First-principles data

With RPBE, we obtain for a neutral Cu antisite on the Ge site in Cu2GeSe3 (No. 9) (36-atom cell, chemical potentials of the pure elements) (remark: doubtful: it includes the strain energy of another functional's geometry) a formation energy of 0.12 eV.